DFT results

Crystal; Symmetry; System; Method; Remark; Result; expt.
Na6Tb8O12(O2)3; P21/c; -; r2SCAN0; -; formation energy -2.81 eV/atom; -
Pm2GeO5; P21/c; -; HSE06 hybrid DFT; 4f levels left out; computed band gap 5.67 eV; -
H-type La2Si2O7; P-1; -; r2SCAN0; -; "electronic permittivity 3.19; lowest optical vibration at Γ 52 cm⁻¹; highest vibration at Γ, with the longitudinal shift 1090 cm⁻¹"; -
Sr2V3O9; Cc; -; r2SCAN+U; -; "density 4.23 g/cm³; energy above competing phases -6 meV/atom"; -
Nb4SiSb2; I4/mcm; -; r2SCAN meta-GGA; -; "density 7.95 g/cm³; energy above competing phases -22 meV/atom; cohesive energy 5.60 eV/atom; states at Fermi level 0.60 per eV per atom"; -
zinc-blende ZnO; -; -; r2SCAN, quasi-harmonic to first order; -; "mean linear thermal expansion at 300 K by r2SCAN 3.7 10⁻⁶/K; mean linear thermal expansion from 300 to 1000 K by r2SCAN 5.2 10⁻⁶/K; mean Grüneisen parameter at 300 K by r2SCAN 0.58; thermal pressure coefficient at 300 K by r2SCAN 1.63 MPa/K"; "ZnO (P63mc): linear thermal expansion coefficient = 3 10⁻⁶/K (ceramic, 298 K, 0.5% porosity); ZnO (wurtzite, P63mc): Grüneisen parameter = 0.806 (single crystal, 293 K, ultrasonic pulse)"
Sr2CaPbSe4; P4/mmm; -; r2SCAN+rVV10; -; formation energy -1.93 eV/atom; -
NaPbP; P63mc; (10-10) surface; r2SCAN+rVV10; -; surface energy 0.66 J/m2; -
PbBrCl; Pnma; -; r2SCAN meta-GGA; -; static dielectric constant 53.8; -
PtSi2; Pa-3; -; r2SCAN meta-GGA; -; "spin polarisation of the current, negative for the minority spin 0.00 %; lowest plasma frequency of any direction 5.21 eV; highest plasma frequency of any direction 5.21 eV; resistivity times mean free path 11.8 10⁻¹⁶ Ω m²; resistivity times mean free path, along the best axis 11.8 10⁻¹⁶ Ω m²; resistivity times mean free path, along the worst axis 11.8 10⁻¹⁶ Ω m²"; -
WRe6Ru; P-6m2; -; time-dependent r2SCAN; -; main peak of electron energy loss by TDDFT 28.2 eV; -
TaPdPt2; P21/m; -; r2SCAN meta-GGA; -; formation energy -0.73 eV/atom; -
InBi; P63/mmc; -; r2SCAN meta-GGA; -; formation energy 0.12 eV/atom; -
SrSn2Bi2; R-3m; -; r2SCAN+rVV10; -; "shear modulus 26 GPa; Young's modulus 63 GPa"; -
HfTiO4; P2/c; -; r2SCAN meta-GGA; -; "electronic permittivity 5.40; lowest optical vibration at Γ 106 cm⁻¹; highest vibration at Γ, with the longitudinal shift 815 cm⁻¹"; -
HfSn2O6; P42/mnm; -; r2SCAN meta-GGA; -; net magnetic moment 0.00 μB/atom; -